First-principles data

- NbWCo3Ni3 (Amm2): DFT-PBEsol density of states N(E) averaged over approximately EF ± 0.4 eV 0.713 states/eV per atom
- infinite-layer CaFeO2 (P4/mmm): r²SCAN+SOC density of states N(E) averaged over approximately EF ± 0.4 eV 0.604 states/eV per atom, largest on-site spin moment 3.669 μB, maximum absolute m_orb over all atomic sites 0.094 μB
- orthorhombic TiVCSi (Pmm2), neutral point defect v_C, 32-atom host supercell: optB88-vdW density of states N(E) averaged over approximately EF ± 0.4 eV 0.695 states/eV per atom
- Ti2CoNi2Si10 (R-3m), neutral Ti-on-Si antisite (next to 1 Ni, 3 Si and 3 Ti), 45-atom cell: DFT-r2SCAN density of states N(E) averaged over approximately EF ± 0.4 eV 0.313 states/eV per atom, spin polarization near the Fermi level -4.44 %, net spin magnetization integrated over the cell 3.21 μB, largest on-site spin moment 1.378 μB
- La3GaO (C2/m), neutral La vacancy (15-fold site), 30-atom cell: DFT-HSE06 density of states N(E) averaged over approximately EF ± 0.4 eV 0.677 states/eV per atom
- monoclinic Ba3Ga4Si2 (C2/m), point defect Al_Si, substituted fraction x = 1/6: DFT-PBEsol density of states N(E) averaged over approximately EF ± 0.4 eV 0.529 states/eV per atom
- LaNiGeN (P4/nmm), neutral La vacancy, 32-atom cell: vdW-DF2 density of states N(E) averaged over approximately EF ± 0.4 eV 0.448 states/eV per atom
- triclinic ordered Hf0.5Ti2.5N2 (P-1), neutral point defect V_N (next to 1 Hf and 5 Ti), 30-atom host supercell: r²SCAN+SOC density of states N(E) averaged over approximately EF ± 0.4 eV 0.584 states/eV per atom
- triclinic Pt3Ge2Si2 (P-1), point defect In_Ge, substituted fraction x = 1/10: DFT-HSE06 density of states N(E) averaged over approximately EF ± 0.4 eV 0.245 states/eV per atom
- Co5IrCu2Al6 (Pm): DFT-HSE06 density of states N(E) averaged over approximately EF ± 0.4 eV 0.309 states/eV per atom, spin polarization near the Fermi level -16.36 %, largest on-site spin moment 2.084 μB
- rhombohedral Hf5Ti2C3N4 (R3m), point defect Zr_Hf (site 5 of 5), doped with 6.67% zirconium: v2-sregTM density of states N(E) averaged over approximately EF ± 0.4 eV 0.256 states/eV per atom
- tetragonal Zr2AgS4 (I41/amd), point defect Sc_Zr, substituted fraction x = 1/8: DFT-PBEsol density of states N(E) averaged over approximately EF ± 0.4 eV 0.348 states/eV per atom
- YCu4P2 (P42/mnm), neutral Y vacancy, 28-atom cell: DFT (LDA) density of states N(E) averaged over approximately EF ± 0.4 eV 0.249 states/eV per atom
- Ta (Pm-3n): DFT-PBEsol density of states N(E) averaged over approximately EF ± 0.4 eV 1.080 states/eV per atom
- orthorhombic La2AsSe (Pmmn), neutral point defect V_As, 32-atom host supercell: DFT-r2SCAN density of states N(E) averaged over approximately EF ± 0.4 eV 0.480 states/eV per atom
- tetragonal Co4Pt5Cu (P4/mmm), point defect Fe_Co (site 2 of 2), doped with 25% iron: WC density of states N(E) averaged over approximately EF ± 0.4 eV 1.007 states/eV per atom, spin polarization near the Fermi level -47.39 %, net spin magnetization integrated over the cell 10.3 μB, largest on-site spin moment 2.945 μB
- tetragonal Ti2Rh (I4/mmm), point defect Ta_Rh, substituted fraction x = 1/9: optPBE-vdW density of states N(E) averaged over approximately EF ± 0.4 eV 0.948 states/eV per atom
- fluorite-type PtSn2 (Fm-3m), Mo substituting for Sn, 1 in 16: WC density of states N(E) averaged over approximately EF ± 0.4 eV 0.430 states/eV per atom, spin polarization near the Fermi level 7.10 %, net spin magnetization integrated over the cell 1.303 μB, largest on-site spin moment 1.082 μB
- monoclinic Sc5Te8 (C2/m), neutral point defect V_Te (site 2 of 3), 26-atom host supercell: MS1 density of states N(E) averaged over approximately EF ± 0.4 eV 0.033 states/eV per atom
- cubic CoPtZn2 (Fm-3m), point defect Ga_Zn, substituted fraction x = 1/16: vdW-DF2 (remark: doubtful) density of states N(E) averaged over approximately EF ± 0.4 eV 0.530 states/eV per atom
- orthorhombic Co5NiCu2 (Pmm2), neutral point defect V_Ni, 32-atom host supercell: DFT-HSE06 (remark: doubtful: the cells may be in different spin or electronic states, so their differences needn't come from the stated change) density of states N(E) averaged over approximately EF ± 0.4 eV 0.272 states/eV per atom, spin polarization near the Fermi level -18.43 %, net spin magnetization integrated over the cell 41.16 μB, largest on-site spin moment 2.096 μB
- cubic NiHg4 (Im-3m), neutral point defect N_i, 25-atom host supercell: BEEF-vdW density of states N(E) averaged over approximately EF ± 0.4 eV 0.351 states/eV per atom
- tetragonal La8Rh5Co (I-4), point defect Ag_Rh (site 1 of 2), substituted fraction x = 1/10: optB88-vdW density of states N(E) averaged over approximately EF ± 0.4 eV 0.609 states/eV per atom
- trigonal Ti3TaAl2C2 (P3m1), point defect B_C (next to 6 Ti), doped with 25% boron: DFT-HSE06 density of states N(E) averaged over approximately EF ± 0.4 eV 0.325 states/eV per atom